First-principles data

Within rigid-ion Morse (force field), ZrTi3O8 (Cmmm) (-2.4% biaxial strain in the (010) plane) is found to have an energy relative to the unstrained cell of 25.10 meV/atom and a mean in-plane stress, positive in tension of -15.98 GPa.
Within PET-OMat-S (machine-learned potential), GeSb₂SeTe₃ (Imm2) (remark: without LO-TO splitting) is found to have a highest zone-center phonon frequency of 210 cm⁻¹.
H₄CoO₂BrCl (Cm) (spins alternating (110) planes) was studied in LDA+U, where its largest spin moment on one atom equals 2.627 μB.
SnSi₂O₆ (C2) (-1.5% biaxial strain in the (001) plane) was studied in GGA-PBEsol, where its energy relative to the unstrained cell equals 1.488 meV/atom and its mean in-plane stress, positive in tension equals -0.920 GPa.
pentaniobium trisilicide (I4/mcm) (+3% biaxial strain in the (001) plane, other dimensions held) was studied in GGA-PBEsol, where its mean distance to the nearest neighbour equals 2.606 Å, its shortest distance from Nb to its first shell of neighbours equals 2.620 Å and its longest distance from Nb to its first shell of neighbours equals 3.282 Å.
Al₄Ni₃Pt (P4/mmm) was studied in rVV10, where its density of states within about 0.2 eV of the Fermi level equals 0.425 states/eV per atom.
Within GGA-PBE, an isolated sheet of Sn₂NbSSe₅ (+1% biaxial strain in its plane) is found to have a density of states within about 0.2 eV of the Fermi level of 0.223 states/eV per atom, an energy relative to the unstrained cell of 1.598 meV/atom and a mean in-plane stress, positive in tension of 0.666 N/m.
ZrPbCa₂O₆ (Fm3̄m) was studied in GGA-PBE (remark: doubtful), where its hole mass (harmonic mean over directions) equals 1.616 m_e.
ordered Sn₀.₅Si₀.₅O₂ (Cmmm) (+2.4% biaxial strain in the (010) plane) was studied in GGA-PBE, where its volume equals 10.7 Å³ per atom.
cadmium metastannate (R32) was studied in HSE06@PBE, where its calculated band gap equals 1.84 eV. In the lab, CdSnO3 (perovskite) shows a band gap of 3.0 eV.
BaRuBi2 (I4/mmm) was studied in r²SCAN (remark: doubtful), where its density of states within about 0.2 eV of the Fermi level equals 0.417 states/eV per atom.
Within GGA-PBEsol, ordered Cd₀.₈Hg₀.₂S (Imm2) (+2% biaxial strain in the (001) plane) is found to have a hole mass (harmonic mean over directions) of 0.195 m_e, an energy relative to the unstrained cell of 2.803 meV/atom and a mean in-plane stress, positive in tension of 0.896 GPa.
Within PBE+D2, FeMnTi₂ (P4/mmm) (+2.25% biaxial strain in the (001) plane, other dimensions held) is found to have a density of states within about 0.2 eV of the Fermi level of 0.624 states/eV per atom, a mean Fermi velocity of 3.815 10⁵ m/s, a spin polarisation near the Fermi level of -54.62 % and a largest spin moment on one atom of 0.871 μB.
ordered Sn₀.₅Ge₀.₅S₀.₂₅Se₀.₇₅ (Pm) was studied in r²SCAN, where its calculated band gap equals 1.04 eV.
Within SevenNet-l3i5 (machine-learned potential), TiMnN₂ (P6₃/mmc) (remark: not the ground state) is found to have a bulk modulus of 254 GPa.
Within SevenNet-0 (machine-learned potential), Nb₅TaN₆ (P6̄m2) (at 10 GPa) is found to have a volume of 10.6 Å³ per atom.